| Formula | Symmetry | Case | Theory | Remark | Result |
|---|---|---|---|---|---|
| amorphous Ga-Zn oxide (Ga:Zn = 5:1) | - | Ga atom (bonded to 4 O; 3.82 Å from the defect) at an O vacancy with one H 4.0 Å away (charge +1; as H on metal; the missing O was bonded to 3 Ga; the metals nearest to the vacant site are Ga at 1.7 Å, Ga at 2.1 Å, Ga at 2.4 Å, Ga at 3.0 Å and Ga at 3.4 Å) | r2SCAN | such values missed their lab check; a learned potential made the glass; includes a lasting rearrangement of the glass | ⁷¹Ga quadrupolar coupling constant C_Q -16.7 MHz; asymmetry parameter of the nuclear quadrupole interaction 0.54 |
| amorphous mixed oxide of indium, gallium and zinc in the atomic proportions 2:1:2 | - | In atom (bonded to 6 O at 2.13 to 2.25 Å), pristine structure from quench run 7 | r2SCAN | such values missed their lab check, which had only other elements; a learned potential made the glass | QCC C_Q for In-115 147 MHz; asymmetry parameter of the nuclear quadrupole interaction 0.68 |
| amorphous indium-gallium oxide (1:1 In:Ga) | - | nearest metal to an H on metal at an O vacancy holding one H (charge -1; with two electrons trapped on metals) | HSE06 ΔSCF on r2SCAN geometries | not checked against measurements; a learned potential made the glass; without the cell's charged background, about 0.2 eV higher per unit of positive charge; most sites may ionize in a larger cell; some sites aren't minima in HSE06; most sites are probably less stable than at charge +1 | In 3d BE shift vs. the defect-free film's In mean (average of 12 In sites) -0.24 eV; lowest In 3d chemical shift from the mean indium binding energy in the defect-free film (12 sites where the atom is indium) -0.80 eV; highest In 3d core-level shift among 12 In sites, relative to the mean In 3d binding energy of the defect-free film 0.00 eV; In 3d core-level binding energy shift relative to the In average in the defect-free film, averaged over the 9 sites bonded to 4 O and 1 H -0.21 eV; In 3d core-level binding energy shift relative to the In average in the defect-free film, averaged over the 3 sites bonded to 5 O and 1 H -0.32 eV |
| cubic BP | F-43m | Y substituting for B at the (111) coherent twin boundary, twinned by rotation, not reflection, net charge 0 | r2SCAN (VASP) | - | minimum Y–P separation for the site nearest the fault plane 2.425 Å; off-site shift Δr(Y) at the site closest to the fault 0.91 Å; distance from Y to its nearest P neighbor in the bulk-like region far from the fault 2.420 Å; off-center displacement of Y far from the fault 0.85 Å; defect relaxation volume away from the fault, in the bulk-like region 22.8 Å³ |
| AlCp adsorbed on Al/Cu-terminated η2-CuAl(001) (axes b < c < a) | - | - | r2SCAN+rVV10//rev-vdW-DF2 | the same calculation in rev-vdW-DF2 missed its lab check on binding energies | harmonic Gibbs free energy of adsorption at 10 Pa and 200 °C -0.22 eV; harmonic Gibbs free energy of adsorption at 10 Pa and 300 °C 0.00 eV; harmonic Gibbs free energy of adsorption at 10 Pa and 400 °C 0.23 eV |
| the reaction Ti(NH3)CpCl2* → Ti(NH3)CpCl* + Cl* on N/Ti-terminated TiN(100) | - | - | harmonic transition-state theory on r2SCAN+rVV10//rev-vdW-DF2 | the same calculation in rev-vdW-DF2 missed its lab check on barriers; a lower minimum than the products' lies just after the saddle | log10 of the reverse rate constant in s⁻¹ at 300 °C, per site at unit coverages 9.0 |
| additional Al atom in organosilicate glass (SiCOH) with a 25% fraction of CH2 bridging groups | - | q = 0, cell-to-cell mean | PBEsol on r2SCAN geometries | not checked against measurements; the glass is a bond-switching model | diffusion barrier for 10 Å of travel starting at the global-minimum site 1.87 eV |
| amorphous In-Ga-Zn oxide (In:Ga:Zn = 1:2:1) | - | O atom (bonded to 2 In and 2 Ga; to 2 In and 1 Ga without the defect; 3.60 Å from the defect) at interstitial H (charge -1; as a hydroxyl; nearest metals In at 2.7 Å, In at 2.9 Å, Ga at 3.1 Å, Ga at 3.2 Å and In at 3.2 Å) | LAK on r2SCAN geometries | such values missed their lab check; a learned potential made the glass; metals trap two of the electrons, and in HSE06 such forms are almost never as stable as charge +1; includes a lasting rearrangement of the glass; the sign means little, as η is near 1 | nuclear quadrupole coupling constant C_Q of ¹⁷O -2.90 MHz |
| cubic AuAl2 | Fm-3m | cubic fluorite, shear plane (111), shear direction [11-2], all other σij = 0 | r2SCAN | this method missed its lab check; in r2SCAN an instability sets in before the peak | ideal shear strength (ISS) taken as the first peak in true stress 9.91 GPa; ratio of ideal shear strength to shear modulus 0.294 |
| Si2CN4 | Aea2 | Ag on Si's site, with chemical potentials relative to the elements of 0 eV for Ag and -2.98 eV for Si | r2SCAN with HSE06 band edges | the host itself is unstable; the chemical potentials are unsure; not converged with the cell's size; an unsure finite-size correction; not checked against measurements | formation energy E_f of the defect with charge +3 for a Fermi level at the top of the valence band 4.66 eV; formation energy E_f of the defect with charge -3 for a Fermi level at the top of the valence band 14.25 eV |
| Cl diffusion along the coincidence interface of Mo(110) with bcc Ta(110) | - | matched at 9:8 surface cells, rotated by 19.5°, Ta strained by 1.1% and 1.1% | RPBE | the same calculation in r2SCAN missed its lab check; an idealized interface; an atom of the conductor has entered the other material | energy difference between substitutional Cl and the most stable state of Cl there 0.00 eV |
| supported Al_5 cluster on bare TiC(100) | - | no reaction with the surface | r2SCAN+rVV10 | this method missed its lab check; a larger cell may hold a lower, longer shape | heaped or upright minus flat-lying energy difference 0.82 eV |
| zinc-blende GaSb | F-43m | W on Ga's site, charge +1, 2 unpaired electrons, no free-carrier scattering, 1e20 defects/cm³ | PBEsol (partly with r2SCAN force constants) + T-matrix and Boltzmann transport | the same calculation in r2SCAN missed its lab check on dopants that give free carriers; leaves out scattering by the defect's spin or reorientation; the host's gap nearly or wholly closes in this functional | mean inverse phonon lifetime at 0.5 THz from the defect mass difference alone 0.072 ns⁻¹; mean inverse phonon lifetime at 1 THz from the defect mass difference alone 4.0 ns⁻¹; mean inverse phonon lifetime at 1.5 THz from the defect mass difference alone 29 ns⁻¹; mean inverse phonon lifetime at 2 THz from the defect mass difference alone 16 ns⁻¹; mean inverse phonon lifetime at 3 THz from the defect mass difference alone 5.0 ns⁻¹ |
| B1-phase ZnO with Li occupying 16.7% and Al occupying 16.7% of cation sites | - | relaxed lattice parameters and positions (zero stress), one Zn32Li8Al8O48 SQS, no configurational averaging | HSE06 on r2SCAN+rVV10 geometries | this method missed its lab check | theoretical band gap Eg (counting any defect levels) 3.5 eV |
| an O vacancy holding one H in amorphous InGaZnO4 of low density (4.75 g/cm³) | - | mean over sites | HSE06 (relaxed in HSE06) + transition-state theory with r2SCAN prefactors | a learned potential made the glass; not checked against measurements | log10 of the jump rate in Hz at 250 °C, lowest-barrier H hop between metal neighbours, charge state +1 -0.8 |
| gas-phase dissociative electron attachment e⁻ + SnCl2(SMe2) → SnCl2⁻ + Me2S | - | - | CCSD(T)//ωB97X-D3(BJ) | not checked against measurements | thermodynamic threshold energy at 0 K -0.75 eV |
| antiparallel bilayer of MgBr2 on ZrSe2 halfway between AbC AcB and AbC BaC stacking | - | stacking listed bottom to top, anions in uppercase, layers strained to a common in-plane lattice constant | HSE06-D3(BJ) on r2SCAN+rVV10 geometries | not checked against measurements | change in electrostatic potential from the bottom vacuum to the top vacuum 80.0 mV |
| V_O + 2 H near the a-HfO2/a-SiO2 interface | - | within non-crystalline SiO2, 1.5 Å from interface no. 1 | r2SCAN | one site in one model; includes a wider rearrangement of the stack; the same calculation in HSE06 missed its lab check | (+2/0) charge transition level above the VBM of amorphous HfO2 2.42 eV |
| the reaction CH3CH2I* → C2H5* + I* on Mo(110) precovered with 5.3 I per nm² | - | 1.12 nm² cell | harmonic transition-state theory on optB88-vdW//rev-vdW-DF2 | the same calculation in rev-vdW-DF2 missed its lab check on clean surfaces' barriers; the layer rearranges into a higher form than its reference, and a lower one may exist | log10 of the reverse rate constant in s⁻¹ at 300 °C, per site at unit coverages 1.1 |
| Al(N(CH3)2)(dmap) adsorbed on Al-terminated NiAl(100) | - | dmap: 1-dimethylamino-2-propoxide | rev-vdW-DF2 | - | longest Al–N bond in the adsorbed species 2.09 Å; longest C–N bond in the adsorbed species 1.49 Å |
| structurally amorphous Ta72Al18N10 | - | formed by rapid cooling of the melt | r2SCAN on PBEsol geometries | a learned potential made the glass | DOS at EF 0.58 states/(eV atom) |
| shorted MIM structure with TiN(001) plates and a (001)-oriented P4mm PbZr0.5Ti0.5O3 insulator | - | 16 cation planes thick, ending in (Zr,Ti)O2 below and PbO above, ordered alloy, rock-salt TiN strained to fit the film, abrupt single-domain model | RPBE on r2SCAN+rVV10 geometries | not checked against measurements; the electrode is strained by up to 5.5%; sensitive to spin; a band edge may be pinned at the Fermi level; carriers spilled into the film in r2SCAN+rVV10, so barriers and fields reflect a pinned band edge, not the interface; electrons in the film probably pin an interface's barrier | difference in average electron barrier height of the two interfaces (polarization up minus down) 0.38 eV |
| Os-substituted 2H-WSe2 (P63/mmc, 4.17% of W replaced, N_Os = 6.7×10²⁰ cm⁻³) | - | bulk van der Waals crystal, ordered neutral dopants, lattice fixed at undoped-host r2SCAN+rVV10 values, mm2 (C2v) site, without spin-orbit coupling | LAK on r2SCAN+rVV10 geometries | not checked against measurements | shift of the fourth-lowest sublevel of the split conduction band minimum upon doping 0.070 eV; share of the conduction band edge spectral weight carried by its fourth-lowest sublevel 11 % |
| monoclinic HfO2 | P2_1/c | Sn_Hf–W_Hf complex, most stable configuration of each charge state | HSE06 | not checked against measurements | relaxation volume for q = +2, EF at the VBM -3.3 Å³; V_rel (q = +2, EF = CBM) -3.2 Å³; ∂E^f/∂ε_biax, (001) plane, tensile ε > 0, q = +2, EF = VBM 214 meV/%; strain derivative of the defect formation energy under uniaxial tension along [100], charge state +2, Fermi level at the VBM 106 meV/% |
| Si | - | Ge_Si–Se_Si complex, charge +1, spin 1/2, about C3v symmetry, nucleus: Si with 4 Si at 2.35 to 2.36 Å, 3.67 Å from the atom with the most spin, mean of 3 alike | HSE06 | probably depends on the cell's size; the isotropic part lacks core polarization | Si-29 contact hyperfine constant -10.5 MHz; anisotropic part b of the silicon-29 hyperfine interaction (where A∥ = a + 2b) -0.62 MHz |
| complex of one oxygen vacancy and 2 hydrogen atoms near the interface of orthorhombic-phase Hf0.5Zr0.5O2(100) on amorphous SiO2 | - | within non-crystalline SiO2, 0.6 Å from interface no. 1 | r2SCAN | one site in one model; includes a wider rearrangement of the stack; not checked against measurements | binding energy of 2 H relative to free atoms (positive = bound), in charge state +2 before and after 4.53 eV; binding energy (positive if bound) relative to 2 free H atoms (Fermi level at mid-gap of orthorhombic Hf0.5Zr0.5O2) 4.53 eV |
| aqueous cleavage of the Si-C bond of Si(OH)F2-CH2SiH3 (a cluster model of SiC or SiCO) by F⁻ with NH4⁺ | - | explicit solvation by 3 extra waters, 1 molar etchant in preassociated form, associative channel | ωB97M-V/C-PCM//B3LYP-D4 | this method missed its lab check | G_rel of the reactant complex (RC) at 25 °C, with the infinitely separated reactants set to zero 14.0 kJ mol⁻¹; ΔG‡(TS1) vs. separated reactants (Si–F formation, 25 °C) 27.2 kJ mol⁻¹; free energy of the adduct intermediate relative to the isolated reactants at 25 °C 5.9 kJ mol⁻¹; free-energy barrier height of TS2 vs. free reactants (Si–O made, Si–C broken, H transferred), 25 °C 136.2 kJ mol⁻¹; Gibbs free energy of the product complex relative to the separated reactants at 25 °C -96.5 kJ mol⁻¹ |
| hexagonal Ru | P6_3/mmc | (0001) cleavage with Co replacing Ru atoms at the fracture plane, Co areal density 5.26 nm⁻², i.e. 1 per 3 in-plane primitive cells, uncharged cell, interlayer spacing 2.13 Å at the cut | r2SCAN | - | decohesion stress at 0.25 Å opening without atomic relaxation 30.6 GPa; decohesion stress at 0.45 Å opening without atomic relaxation 36.5 GPa; decohesion stress at 0.55 Å opening without atomic relaxation 37.1 GPa; decohesion stress at 0.65 Å opening without atomic relaxation 36.6 GPa; decohesion stress at 0.9 Å opening without atomic relaxation 32.4 GPa; decohesion stress at 1.4 Å opening without atomic relaxation 20.1 GPa |
| bare monoclinic ZrO2(-111) | - | C atom (bonded to 3 H and N; one of 3 alike) of intact adsorbed NMe3, coverage 0.75 per nm² | PBEsol ΔSCF on r2SCAN+rVV10 geometries | not checked against measurements | core-level C 1s binding-energy shift (relative to C bonded to 3 H and N in gaseous NMe3) -0.21 eV |
| tetragonal Al3Hf | I4/mmm | free-standing (101) slab, 0.81 nm thick,, D022, 9 layers thick, both faces Al-terminated, termination plane 0.90 Å over the next Al layer, T = 300 K, conduction along [010] | PBEsol on rescaled r2SCAN geometries | not checked against measurements; partly reconstructed from the ideal cut | ballistic conductance per width G/W at -0.2 eV relative to the Fermi level 5.13 G₀/nm; ballistic conductance per width G/W at -0.1 eV relative to the Fermi level 3.97 G₀/nm; ballistic conductance per width G/W at +0.1 eV relative to the Fermi level 3.60 G₀/nm; ballistic conductance per width G/W at +0.2 eV relative to the Fermi level 4.13 G₀/nm |
| reaction Cu(P(CH3)3)(Cp)* → Cu(cyclo[CCHCHCHCH])(P(CH3)3)* + H* on Al/Cu-terminated θ-CuAl2(101) | - | - | r2SCAN+rVV10//rev-vdW-DF2 | the same calculation in rev-vdW-DF2 missed its lab check; a bond is so stretched that an adsorbate may be little more than its pieces | energy barrier for the surface reaction from the adsorbed initial state 1.08 eV |
| the aqueous oxidation of the Ge-Ge bond of GeH2(GeH3)-GeH3 (a cluster model of germanium) by H2O2 | - | no further explicit waters, etchant at 1 mol/L, one-step oxidation | LC-ωPBE-D3(BJ)/SMD//B3LYP-D4 | this method missed its lab check; a closed shell was kept, though an open one is lower; B3LYP-D4 and ωB97M-V disagree, so the saddle may be misplaced; ωB97M-V's barriers for Ge and SiGe are far above those from measured etch rates | Gibbs energy of activation at 25 °C taken as the largest increase from the reactants or any preceding minimum 221.5 kJ mol⁻¹; log10(k_Eyring/s⁻¹) per bond at 25 °C with 1 mol/L etchant -26.0 |